Computed values

bare, unpassivated (10-10) AlN, surface Al atom (bonded to 3 N, and to F of the adsorbate; 0.1 Å above the adsorbate-free surface's top heavy atom; Al-N 1.88 to 1.95 Å, Al-adsorbate F 1.66 Å; one of 2 alike) beside reacted WF6 (split into F4W (on Al and N) and 2 × F (on Al)), at a coverage of 1.08/nm² by r2SCAN on r2SCAN+rVV10 geometries (remark: other products may be lower) -> ground-state partial charge on Al from Bader analysis 2.44 e, Bader charge on core-ionised Al, counting the hole's positive charge 2.78 e
amorphous Al2O3 bearing 7.2 OH groups per square nanometer, surface Al atom (bonded to 4 O, and to N of the adsorbate; 1.7 Å below the adsorbate-free surface's top heavy atom) beside intact adsorbed SiMe2(NMe2)2, at a coverage of 0.90/nm² by r2SCAN on r2SCAN+rVV10 geometries (remark: one small patch, and a learned potential made the glass; the surface is metastable, as it has a lower form) -> ground-state partial charge on Al from Bader analysis 2.51 e, Bader charge on core-ionised Al, counting the hole's positive charge 2.88 e
Ir(111), with a quarter layer of O in fcc hollows (2×2), Al atom (bonded to 2 C and Cl, and to O of the surface) of intact adsorbed AlMe2Cl, coverage 0.98 per nm² by r2SCAN on r2SCAN+rVV10 geometries (remark: at best metastable, as a reacted form is lower) -> ground-state partial charge on Al from Bader analysis 2.32 e, Bader charge on core-ionised Al, counting the hole's positive charge 2.44 e, adsorbate Bader electron gain in the core-hole state (overstates charge transfer) 0.39
aluminum in place of an tantalum atom in amorphous Ta2N, averaged over sites by r2SCAN meta-GGA (remark: a learned potential made the glass) -> electrons lost by Al according to Bader charge analysis 1.67 e, QTAIM atomic volume of Al 7.5 Å³, atomic magnetic moment of Al 0.0 μB, shortest Al–X distance (X = any atom) 1.94 angstrom